Computed values

1. HfO2 [Pca21], F on O's site next to La on Hf's site, charge -1, spin 1/2, on the O site with 3 Hf at a mean 2.10 Å, about C1 symmetry, nucleus: Hf with 6 O at 2.07 to 2.40 Å and 1 F at 2.15 Å, with the most spin: HSE06 (remark: hardly checked against measurements for such a metal; this charge is never the stable one; the electron may be partly the host's own; the orbital term is left out, and may be large; the isotropic part lacks core polarization) ¹⁷⁷Hf HFC principal value Aii (lowest in magnitude) 3.07 MHz, hafnium-177 hyperfine interaction tensor eigenvalue with the middle absolute value -5.03 MHz, hafnium-177 hyperfine interaction tensor eigenvalue farthest from zero 21.7 MHz
2. 4H-CSi, (Be_Si + Ti_Si) complex, 4H polytype, charge 0, spin 1, on the hexagonal site of Si and the quasi-cubic site of Si, about Cs symmetry, nucleus: Si with 4 C at 1.87 to 1.90 Å, 1.87 Å from the atom with the most spin, mean of 2 alike: DD-PBE0 on HSE06 geometries (remark: rough, as it's sensitive to the k-mesh; the isotropic part lacks core polarization) Fermi-contact hyperfine coupling a for silicon-29 11.1 MHz, anisotropic ²⁹Si hyperfine constant b (A∥ = a + 2b) -1.34 MHz
3. the aqueous conversion of [Zn(C6H12NO4)(H2O)2]⁺ (distorted octahedral, singlet, ligand bound by 2 alcohol OH, 1 amine N and 1 carboxyl O, protonated at coordinated alcohol O ×2) to [Zn(C6H12NO4)(H2O)]⁺ (trigonal bipyramidal, singlet, ligand bound by 2 alcohol OH, 1 amine N and 1 carboxyl O, protonated at coordinated alcohol O ×2), balanced by liquid water; ligand, in any protonation state: bicinate: PBE0-D3(BJ)/SMD//B3LYP-D4 with no outer waters (remark: not checked against measurements) standard-state Gibbs free energy change (25 °C) 9.2 kJ mol⁻¹
4. the reaction Ni(CH3CH(CH2)CH3)(tmeda)Cl* → Ni(CH3C(CH2)CH3)(tmeda)Cl* + H* on Al-terminated Ni2Al3(10-11), tmeda: tetramethylethylenediamine: optB88-vdW//rev-vdW-DF2 (remark: the same calculation in rev-vdW-DF2 missed its lab check; further bonds break past the saddle) activation barrier relative to the adsorbed reactant 0.79 eV
5. amorphous In-Ga-O with In:Ga = 1:2, O atom (bonded to 1 In and 3 Ga at 1.86 to 2.27 Å), melt-quench model no. 4, without defects: LAK on r2SCAN geometries (remark: such values missed their lab check; a learned potential made the glass) ¹⁷O quadrupolar coupling constant C_Q 3.00 MHz
6. amorphous Ga-Zn oxide (Ga:Zn = 1:1), mean spectrum of 8 random O atoms, defect-free, quenched sample 5, 1 eV broadening, energy scale calibrated to ZnO's measured peak: r2SCAN with half a core hole (remark: such values missed their lab check; a learned potential made the glass) O K-edge onset energy (σ = 0.25 Mb) 532.48 eV, centroid energy of the O K-edge absorption spectrum between 528 and 548 eV 539.17 eV, E_peak of the O K-edge absorption (single peak) 537.3 eV
7. yttrium aluminum garnet (Al5O12Y3), Be_Y defect: DD-RSH-CAM (remark: this charge state isn't settled) nearest-neighbor Be-O distance (charge state -1) 1.57 Å, magnitude of the Be displacement from its lattice site for defect charge -1 1.35 Å
8. a shorted capacitor of wurtzite Al0.67Sc0.33N (0001) between Mo(110) electrodes, 8 cation planes thick, ordered alloy with zigzag chains of the rarer cation, bcc Mo strained to fit the film, abrupt single-domain model, with Al in place of the metal of the electrode's first plane at its top interface, polarized toward the top interface: LDA on r2SCAN+rVV10 geometries (remark: the same calculation in HSE06 missed its lab check; an electrode reconstructed) n-type Schottky barrier with polarisation pointing away from the interface 0.79 eV, electron barrier Φe at the interface with positive bound polarization charge 1.02 eV, φBp at the interface where P points from the electrode into the film 2.03 eV, hole barrier Φh at the interface with positive bound polarization charge 1.79 eV
9. luzonite Ga3AlAs4 [P-43m], Ni on Ga's site, an ordered alloy: r²SCAN unpaired-spin count for q = 0 3, unpaired-spin count for q = -1 2, unpaired-spin count for q = -2 1, local magnetic moment on the Ni atom in charge state 0, within its PAW sphere 1.30 Bohr magnetons, local magnetic moment on the Ni atom in charge state -1, within its PAW sphere 1.21 Bohr magnetons, local magnetic moment on the Ni atom in charge state -2, within its PAW sphere 0.75 Bohr magnetons
10. amorphous SiO2 capacitor with Ru(0001) electrodes and 1.1 excess O atoms per nm², O atom (bonded to 1 Si at 1.66 Å, 1 Al at 1.88 Å and 1 Ru at 2.20 Å; bonded to the added Al; 1.6 Å into the amorphous SiO2 from the electrode's outer plane) at Al on Ru's site (in the electrode's outer plane) in a stack: r2SCAN ΔSCF (remark: atoms' shifts narrowly missed their lab check; one small model of the interface; the oxide's binding energies are probably too high) O 1s XPS peak position in binding energy (EF = 0, calibrated to one measured peak) 530.80 eV
11. tetragonal HfO4Si [I4_1/amd, no. 141], Br_i defect, most stable configuration on the diffusion path: PBEsol (remark: a rival form or path lies close; not checked against measurements) lowest principal value of the defect elastic dipole, q = +1, Fermi energy at the valence-band maximum (expansion positive) 9.2 eV, elastic dipole tensor, middle principal component, q = +1, EF at VBM, positive if the defect expands the lattice 23.2 eV, P1 in the +1 charge state for EF = Ev (elastic dipole principal values ordered P1 ≥ P2 ≥ P3, positive for dilatation of the crystal) 25.8 eV
12. W atom inserted into amorphous Si2N2O, ground-state site in each structural model, averaged over models: r2SCAN+rVV10 on r2SCAN geometries (remark: not checked against measurements; a learned potential made the glass; the guest binds to a flaw of the glass in some cells; inside a band) transition level ε(3+/2+) measured from the VBM -0.29 eV
13. LaLuO3 in its perovskite form, biaxially strained (110) film, ε = 0%, space group P-1, pseudo-cubic frame with a ≤ b: LDA (remark: the same calculation in PBEsol on the r2SCAN+rVV10 structure missed its lab check) ε∞ along a 4.52, ε^∞_bb 4.74, ε^∞_cc 4.74
14. interstitial O2 molecule in 1:4:1 amorphous In-Ga-Zn oxide (ratio In:Ga:Zn), averaged over sites adjacent to voids, EF at the CBM, relative to O2 gas: r²SCAN (remark: a learned potential made the glass; not checked against measurements, and a related check on crystals missed; without dispersion) charged-state formation energy (q = 0) 0.78 eV, charged-state formation energy (q = -1) 0.20 eV, charged-state formation energy (q = -2) -0.33 eV
15. the gas-phase dissociation GaMe3(SMe2) → GaMe2(SMe2) + CH3: CCSD(T)//ωB97X-D3(BJ) (remark: not checked against measurements) bond dissociation energy (BDE) at 0 K 3.30 eV
16. wurtzite GaN [P6_3mc, no. 186], (Mn_Ga + H_i) complex, charge +1, spin 2, about Cs symmetry, nucleus: Ga with 4 N at 1.92 to 1.99 Å, 2.78 Å from the atom with the most spin: DD-PBE0 on HSE06 geometries ⁶⁹Ga nuclear quadrupole coupling eQV_zz/h 18.6 MHz, Voronoi atomic spin population ρ 0.005 electrons
17. amorphous HfO2 capacitor with W(110) electrodes and 6.2 excess O atoms per nm², O atom (bonded to 2 W at 2.14 to 2.15 Å and 2 Hf at 2.26 to 2.40 Å; 3.1 Å from the defect's centre; 1.5 Å into the amorphous HfO2 from the electrode's outer plane) at N on O's site (1.3 Å outside the electrode's outer plane) in a stack: PBEsol ΔSCF on r2SCAN geometries (remark: atoms' shifts narrowly missed their lab check; one small model of the interface; the stack has a lower, rebuilt form; the shift's zero is unsure by a few tenths of an eV) ΔEB(O 1s) relative to the mean EB 3 to 5.5 Å from the metal in amorphous HfO2 without the defect -0.18 eV, O 1s initial-state BE shift relative to the average for atoms between 3 and 5.5 Å from the metal in pristine amorphous HfO2 0.64 eV, final-state component of the O 1s CLS vs. the mean line in defect-free a-HfO2 at 3–5.5 Å from the metal -0.82 eV
18. V substituting for Ti in amorphous Ti42Si8N50, averaged over the different sites: RPBE on r2SCAN geometries (remark: not checked against measurements; a learned potential made the glass; sites were chosen for an easy hop of the host's atom) attractive interaction energy with a neighbouring Ti vacancy (negative if repulsive) 0.06 eV
19. single Cu adatom at a type-A step edge (square microfacet) of Mg(0001): r2SCAN+rVV10 (remark: the adatom is metastable, as it's lower once it enters or rearranges the surface) energy at the lower step edge relative to the terrace -0.847 eV
20. the gas-phase dissociation CoFCl(tmeda)⁻ (in loosely held pieces) → CoF(tmeda) + Cl⁻, tmeda: tetramethylethylenediamine: ωB97M-V//ωB97X-D3(BJ) (remark: not checked against measurements) ΔE_diss(0 K) 1.28 eV
21. Si(001)/SiO2 interface, model 3, Si dangling bond (backed by three Si, a centre of the Pb family) near the interface, 0.9 Å into the Si from interface 1, total charge 0, reaction: Si-H + HF → Si-F + H2: HISS + transition-state theory with a kT/h prefactor (remark: one path at one site in one model; not checked against measurements) log10 kf (kf in s⁻¹, ZPE-corrected) at 125 °C -7.9, log10 kf (kf in s⁻¹, ZPE-corrected) at 400 °C 0.9
22. gaseous MgCp(SiMe3), name: (cyclopentadienyl)(trimethylsilyl)magnesium: ωB97M-V//ωB97X-D3(BJ) (remark: the ion is at best metastable) Mg(3s) character of the attached electron's orbital at the anion's equilibrium geometry 40 %, Si(3p) character of the attached electron's orbital at the anion's equilibrium geometry 8 %, Si(3s) character of the attached electron's orbital at the anion's equilibrium geometry 7 %, C(2p) character of the attached electron's orbital at the anion's equilibrium geometry 5 %, fraction of the excess-electron orbital not spanned by the occupied free-atom shells at the anion equilibrium geometry 38 %, RMS radius of the excess-electron orbital in the relaxed anion 3.1 Å
23. ZrSiO4 [I41/amd], Al on Si's site next to Y on Zr's site, charge -1, spin 1/2, about Cs symmetry, nucleus: Si with 4 O at 1.62 to 1.63 Å, 3.41 Å from the atom with the most spin: HSE06 (remark: the isotropic part lacks core polarization) Fermi-contact hyperfine coupling a for silicon-29 0.74 MHz, anisotropic ²⁹Si hyperfine constant b (A∥ = a + 2b) -0.31 MHz
24. clean TiN(100), O atom (in C11H10Co2O5; bonded to C, and to Ti of the surface; O-C 1.19 Å, O-surface Ti 2.28 Å; one of 3 alike) of the adsorbed product of the step CCTBA → CO* + C11H10Co2O5* (CCTBA dissociates at its Co-C bond), adsorbed at a surface density of 0.86 × 10¹⁴ per cm²: r2SCAN ΔSCF on r2SCAN+rVV10 geometries (remark: its lab check passed, but had no case like this; the product may have lower forms) BE(O 1s) relative to the Fermi edge with single-line experimental calibration 533.00 eV